DFT-r2SCAN predicts that AgGaSiO5 (P1) has a D_calc of 4.29 g/cm^3, an energy relative to competing phases of 58 meV/atom, a cohesive energy (E_coh) of 4.86 eV/atom and an electronic DOS g(E_F) of 0.09 per eV per atom.
DFT-r2SCAN gives NaMn4N4 (I4/m) a D_calc of 5.09 g/cm^3, an energy relative to competing phases of 12 meV/atom, a cohesive energy (E_coh) of 4.20 eV/atom and an electronic DOS g(E_F) of 0.34 per eV per atom.
r2SCAN+U+rVV10 predicts that TiPdO2 (Pmma) has a D_calc of 6.24 g/cm^3, an energy relative to competing phases of 116 meV/atom and an electronic DOS g(E_F) of 0.34 per eV per atom.
DFT-r2SCAN predicts that HfMoCo5Zn2Sn (C2/m) has a D_calc of 10.11 g/cm^3, a cohesive energy (E_coh) of 4.26 eV/atom and an electronic DOS g(E_F) of 0.407 per eV per atom.
When MnO2 (pyrolusite, P42/mnm) is measured, the density is 5.234 g/cm³ (X-ray). r2SCAN+U gives manganese dioxide (MnO2) (P-31m) a D_calc of 5.32 g/cm^3.
r2SCAN+rVV10 predicts that WZrTe4 (C2/m) has a D_calc of 7.53 g/cm^3, an energy relative to competing phases of 98 meV/atom, a cohesive energy (E_coh) of 4.55 eV/atom and an electronic DOS g(E_F) of 0.28 per eV per atom.
DFT-r2SCAN predicts that Ti15Li13C135 (Cmmm) has a D_calc of 2.63 g/cm^3, an energy relative to competing phases of 37 meV/atom, a cohesive energy (E_coh) of 7.02 eV/atom and an electronic DOS g(E_F) of 0.14 per eV per atom.
r2SCAN+rVV10 gives HfGa2ZnS6 (C2/m) a D_calc of 4.44 g/cm^3, an energy relative to competing phases of 28 meV/atom and a cohesive energy (E_coh) of 4.43 eV/atom.
DFT-r2SCAN predicts that Fe10MnCu7O24 (C2/m) has a D_calc of 5.48 g/cm^3, an energy relative to competing phases of 35 meV/atom and a cohesive energy (E_coh) of 4.83 eV/atom.
r2SCAN+U gives ZnNi4NbO8 (R3m) a D_calc of 5.78 g/cm^3, an energy relative to competing phases of 74 meV/atom and an electronic DOS g(E_F) of 0.30 per eV per atom.
r2SCAN+U predicts that Ti2Ge2O5 (C2/m) has a D_calc of 3.79 g/cm^3 and an energy relative to competing phases of 245 meV/atom.
DFT-r2SCAN gives NbOsO4 (Pca2_1) a D_calc of 8.72 g/cm^3, an energy relative to competing phases of 71 meV/atom and a cohesive energy (E_coh) of 6.33 eV/atom.
DFT-r2SCAN predicts that NbLi5O4 (C2/c) has a D_calc of 3.71 g/cm^3, an energy relative to competing phases of 67 meV/atom and a cohesive energy (E_coh) of 4.73 eV/atom.
r2SCAN+rVV10 gives W8Sn5O22 (P6_3/m) (no spin) a D_calc of 8.49 g/cm^3 and a cohesive energy (E_coh) of 6.21 eV/atom.
DFT-r2SCAN predicts that YVCo3 (Pmmn) has a D_calc of 6.85 g/cm^3, an energy relative to competing phases of 52 meV/atom, a cohesive energy (E_coh) of 4.69 eV/atom and an electronic DOS g(E_F) of 0.54 per eV per atom.
r2SCAN+rVV10 predicts that Au2Mn2Te (P4/nmm) has a D_calc of 9.68 g/cm^3, an energy relative to competing phases of 36 meV/atom, a cohesive energy (E_coh) of 3.78 eV/atom and an electronic DOS g(E_F) of 0.19 per eV per atom.
DFT-r2SCAN gives Pd2AuGaO5 (P-1) a D_calc of 7.97 g/cm^3, an energy relative to competing phases of 101 meV/atom and a cohesive energy (E_coh) of 3.98 eV/atom.
Experiment gives RhGe4 (P3121) a density of 7.5 g/cm³ (experimental, not X-ray). DFT-r2SCAN gives RhGe4 (P3_121) a D_calc of 7.49 g/cm^3, an energy relative to competing phases of 96 meV/atom, a cohesive energy (E_coh) of 4.32 eV/atom and an electronic DOS g(E_F) of 0.29 per eV per atom.
DFT-r2SCAN gives RuCr6 (R-3m) a D_calc of 7.47 g/cm^3, an energy relative to competing phases of 69 meV/atom, a cohesive energy (E_coh) of 3.82 eV/atom and an electronic DOS g(E_F) of 0.23 per eV per atom.
DFT-r2SCAN predicts that BaMgMoO5 (P21/c) has a D_calc of 4.73 g/cm^3, an energy relative to competing phases of 149 meV/atom and a cohesive energy (E_coh) of 5.61 eV/atom.
DFT-r2SCAN predicts that PtYGe (I4_1md) has a D_calc of 9.46 g/cm^3, an energy relative to competing phases of 75 meV/atom, a cohesive energy (E_coh) of 5.72 eV/atom and an electronic DOS g(E_F) of 0.49 per eV per atom.
r2SCAN+rVV10 gives ErOHSe (P2_1/m) a D_calc of 6.85 g/cm^3 and an energy relative to competing phases of -14 meV/atom.
In the lab, Al2SiO5 (P-1) shows a density of 3.59 g/cm³ (kyanite, given as specific gravity). DFT-r2SCAN predicts that kyanite (Al2SiO5) has a D_calc of 3.67 g/cm^3, an energy relative to competing phases of -6 meV/atom and a cohesive energy (E_coh) of 6.46 eV/atom.
r2SCAN+U predicts that InNiTlI6 (P-1) has a D_calc of 4.53 g/cm^3 and an energy relative to competing phases of 15 meV/atom.
optB86b-vdW gives SnSb4Se4 (P-3m1) a D_calc of 6.07 g/cm^3, an energy relative to competing phases of 5 meV/atom and an electronic DOS g(E_F) of 0.03 per eV per atom.
DFT-r2SCAN gives Y2Si5 (P21/m) a D_calc of 3.77 g/cm^3, an energy relative to competing phases of 67 meV/atom, a cohesive energy (E_coh) of 5.00 eV/atom and an electronic DOS g(E_F) of 0.29 per eV per atom.
r2SCAN+rVV10 gives RuIrSe4 (Pmn21) a D_calc of 8.89 g/cm^3, an energy relative to competing phases of 26 meV/atom, a cohesive energy (E_coh) of 4.64 eV/atom and an electronic DOS g(E_F) of 0.14 per eV per atom.
r2SCAN+rVV10 predicts that CrTlCsGeBr6 (F-43m) has a D_calc of 5.12 g/cm^3, a cohesive energy (E_coh) of 3.05 eV/atom and an electronic DOS g(E_F) of 0.192 per eV per atom.
In the lab, MnF3 (triclinic, distorted rhombohedral, P-1) shows a density of 3.66 g/cm³ (powder, X-ray diffraction). r2SCAN+U+rVV10 gives manganese trifluoride (MnF3) (P6/m) a D_calc of 3.00 g/cm^3 and an energy relative to competing phases of 35 meV/atom.
r2SCAN+rVV10 gives SiTeO5 (P21) a D_calc of 4.71 g/cm^3, an energy relative to competing phases of 9 meV/atom and a cohesive energy (E_coh) of 4.96 eV/atom.
r2SCAN+rVV10 predicts that MoSnHfTe6 (C2/m) has a D_calc of 7.15 g/cm^3, an energy relative to competing phases of 113 meV/atom and a cohesive energy (E_coh) of 3.85 eV/atom.
r2SCAN+rVV10 gives RuAu2Se3 (Pm) a D_calc of 10.15 g/cm^3, an energy relative to competing phases of 82 meV/atom, a cohesive energy (E_coh) of 3.96 eV/atom and an electronic DOS g(E_F) of 0.16 per eV per atom.